Simulation summary

At the r2SCAN meta-GGA level, Ca6InSi2 (Immm) shows a resistivity times mean free path along worst axis of 98.9 ×10⁻¹⁶ Ω m² and a spin polarisation of current of -23 %.
According to r2SCAN meta-GGA, CoBiSe2 (#166) has a resistivity times mean free path along worst axis of 229 ×10⁻¹⁶ Ω m².
According to r2SCAN meta-GGA, IrYSb (#62) has a resistivity times mean free path along worst axis of 31.1 ×10⁻¹⁶ Ω m².
According to r2SCAN meta-GGA, ZnCuPt2Sc4 (#166) has a resistivity times mean free path along worst axis of 12.3 ×10⁻¹⁶ Ω m².